Calculated properties

crystal & space group & method & energy offset between the first and second valence bands [eV] \\
\hline
BaCa$_2$WN$_4$ & Pbca, #61 & r2SCAN & 0.00 \\
In$_2$GaF$_5$ & P4/mmm, #123 & r2SCAN & 0.56 \\
Sn$_3$B$_3$O$_7$F & Pna2$_1$, #33 & r2SCAN & 0.00 \\
Ba$_4$SnS$_5$ & I4, #79 & r2SCAN+rVV10 & 0.86 \\
RbK2Tl2Cl5 & Immm & r2SCAN+rVV10 & 0.30 \\
C$_{15}$H$_{13}$ClN$_4$O$_2$ & P-1, #2 & r2SCAN+rVV10 & 0.15 \\
K$_2$CdSb(SH)S$_3$ & P-1, #2 & r2SCAN+rVV10 & 0.02 \\
CsTl$_2$ZnBr$_5$ & I4/mcm, #140 & r2SCAN+rVV10 & 0.00 \\